amorphous SiO2 surface bearing 4.1 OH groups per nm², reaction O-H* + HfCp2Cl2 → O-Hf(C5H5)Cl2* + CpH (HfCp2Cl2 = dichlorobis(cyclopentadienyl)hafnium) at a full inhibitor layer of acetic acid (bound by AcOH + OH* → C2H3O2* + H2O; 3.4 per nm²), supercell area 1.45 nm², p_gas = 10 Pa by transition-state theory on HSE06-D3(BJ)//r2SCAN+rVV10 (remark: not checked against measurements; a spectator ligand has slipped on or left its metal; one patch of a glass that a learned potential made; the slab has a lower form; with estimated vibrations) => log10 of the net rate per site in s⁻¹, ignoring competing reactions (150 °C) -35.0, log10 of the net rate per site in s⁻¹, ignoring competing reactions (250 °C) -28.9, log10 of the net rate per site in s⁻¹, ignoring competing reactions (350 °C) -24.8
clean Ru(0001) surface, reaction Hf(NMe2)4 → C8H23HfN4* + H* (by C-H scission; Hf(NMe2)4 = tetrakis(dimethylamido)hafnium) at a full inhibitor layer of diethyl sulfide (bound by Et2S → C2H5S* + C2H5*; 2.5 per nm²), supercell area 1.57 nm², p_gas = 10 Pa by transition-state theory on r2SCAN+rVV10 (remark: not checked against measurements; assumes that the H is carried off; the inhibitors move aside, over an unknown barrier; with estimated vibrations) => log10 of the net rate per site in s⁻¹, ignoring competing reactions (150 °C) -7.8, log10 of the net rate per site in s⁻¹, ignoring competing reactions (250 °C) -7.6, log10 of the net rate per site in s⁻¹, ignoring competing reactions (350 °C) -7.4
amorphous Si3N4 with 4.3 NH2 and 4.3 NH per nm², reaction N-H* + SiH3(nBu) → N-SiH2(nBu)* + H2 (SiH3(nBu) = butylsilane), 1.16 nm² cell, gas at 10 Pa by transition-state theory on optB88-vdW//r2SCAN+rVV10 (remark: r2SCAN+rVV10 missed its lab check on sticking probabilities; its edge-sharing tetrahedra may be unusually reactive; one patch of a glass that a learned potential made; the slab has a lower form) => log10 of the net rate per site in s⁻¹, ignoring competing reactions (150 °C) -10.4, log10 of the net rate per site in s⁻¹, ignoring competing reactions (250 °C) -8.7, log10 of the net rate per site in s⁻¹, ignoring competing reactions (350 °C) -7.6, log10 of the net rate per site in s⁻¹, ignoring competing reactions (450 °C) -6.7
amorphous Al2O3 surface bearing 7.2 OH groups per nm², reaction [C5H7O2]* + Mo(CO)6 → [C5H7O2]Mo(CO)5* + CO at a full inhibitor layer of acetylacetone (enol) (bound by Hacac + OH* → C5H7O2* + H2O; 3.6 per nm²), less one molecule per cell,, supercell area 1.11 nm², p_gas = 10 Pa by transition-state theory on optB88-vdW//r2SCAN+rVV10 (remark: not checked against measurements; one patch of a glass that a learned potential made; the slab has a lower form; with estimated vibrations) => log10 of the net rate per site in s⁻¹, ignoring competing reactions (150 °C) -7.4, log10 of the net rate per site in s⁻¹, ignoring competing reactions (250 °C) -5.8, log10 of the net rate per site in s⁻¹, ignoring competing reactions (350 °C) -4.7
amorphous HfO2 surface bearing 6.7 OH groups per nm², reaction C3H9Si* + H2O → C3H10OSi + H* at a full inhibitor layer of chlorotrimethylsilane (bound by SiMe3Cl + H* → SiC3H9* + HCl; 2.5 per nm²), supercell area 1.19 nm², p_gas = 10 Pa by transition-state theory on ωB97M-V//r2SCAN+rVV10 (remark: r2SCAN+rVV10 missed its lab check on layers' densities and losses; one patch of a glass that a learned potential made; with estimated vibrations) => log10 of the net rate per site in s⁻¹, ignoring competing reactions (150 °C) -13.7, log10 of the net rate per site in s⁻¹, ignoring competing reactions (250 °C) -11.0, log10 of the net rate per site in s⁻¹, ignoring competing reactions (350 °C) -9.2, log10 of the net rate per site in s⁻¹, ignoring competing reactions (450 °C) -7.8
amorphous Ta2O5 surface bearing 4.7 OH groups per nm², reaction O-H* + HfCl4 → O-HfCl3* + HCl, supercell area 1.27 nm², p_gas = 10 Pa by transition-state theory on rev-vdW-DF2//r2SCAN+rVV10 (remark: this method missed its lab check on sticking probabilities; a lower path may exist; one patch of a glass that a learned potential made; other bonds change too; the slab has a lower form; with estimated vibrations) => log10 of the net rate per site in s⁻¹, ignoring competing reactions (150 °C) 4.2, log10 of the net rate per site in s⁻¹, ignoring competing reactions (250 °C) 4.1, log10 of the net rate per site in s⁻¹, ignoring competing reactions (350 °C) 4.1, log10 of the net rate per site in s⁻¹, ignoring competing reactions (450 °C) 4.0
clean W(110) surface, reaction Hf(NMe2)4 → C8H23HfN4* + H* (by C-H scission; Hf(NMe2)4 = tetrakis(dimethylamido)hafnium) at a full inhibitor layer of (diethylamino)trimethylsilane (bound by SiMe3(NEt2) → SiC7H18N* + ½ H2; 2.0 per nm²), less one molecule per cell,, supercell area 1.48 nm², p_gas = 10 Pa by transition-state theory on rev-vdW-DF2//r2SCAN+rVV10 (remark: not checked against measurements; an unconfirmed saddle; with estimated vibrations) => log10 of the net rate per site in s⁻¹, ignoring competing reactions (150 °C) 4.1, log10 of the net rate per site in s⁻¹, ignoring competing reactions (250 °C) 4.1, log10 of the net rate per site in s⁻¹, ignoring competing reactions (350 °C) 3.3
bare TiN(100) slab, reaction Ru(dmbd)(CO)3 → Ru(CO)3* + dmbd* (Ru(dmbd)(CO)3 = tricarbonyl(2,3-dimethylbutadiene)ruthenium), supercell area 1.16 nm², p_gas = 10 Pa by transition-state theory on optB88-vdW//r2SCAN+rVV10 (remark: r2SCAN+rVV10 missed its lab check on sticking probabilities; crowded by its periodic images; from a constrained structure, not a true saddle; with estimated vibrations) => log10 of the net rate per site in s⁻¹, ignoring competing reactions (150 °C) 4.2, log10 of the net rate per site in s⁻¹, ignoring competing reactions (250 °C) 4.1, log10 of the net rate per site in s⁻¹, ignoring competing reactions (350 °C) 3.7, log10 of the net rate per site in s⁻¹, ignoring competing reactions (450 °C) 2.6
hydroxylated monoclinic ZrO2(-111), with 4.5 bridging OH per nm², reaction C4H9O2* + H* → C4H10O2 at a full inhibitor layer of butanal (bound by butanal + H* → C4H9O*; 3.0 per nm²), 1.33 nm² cell by transition-state theory on HSE06-D3(BJ)//r2SCAN+rVV10 (remark: r2SCAN+rVV10 missed its lab check on layers' densities and losses; the reference surface relaxed to a lower form) => log10 of the net rate per site in s⁻¹, ignoring competing reactions (150 °C) -10.6, log10 of the net rate per site in s⁻¹, ignoring competing reactions (250 °C) -5.0, log10 of the net rate per site in s⁻¹, ignoring competing reactions (350 °C) -1.2, log10 of the net rate per site in s⁻¹, ignoring competing reactions (450 °C) 1.5
clean Mo(110) surface, reaction MoO2Cl2 → MoO2Cl* + Cl* at a full inhibitor layer of benzaldehyde (bound by benzaldehyde → C7H5O* + ½ H2; 2.0 per nm²), less one molecule per cell,, supercell area 1.54 nm², p_gas = 10 Pa by transition-state theory on r2SCAN+rVV10 (remark: not checked against measurements; an upper limit; with estimated vibrations) => log10 of the net rate per site in s⁻¹, ignoring competing reactions (250 °C) 4.2, log10 of the net rate per site in s⁻¹, ignoring competing reactions (400 °C) 4.2, log10 of the net rate per site in s⁻¹, ignoring competing reactions (550 °C) 4.1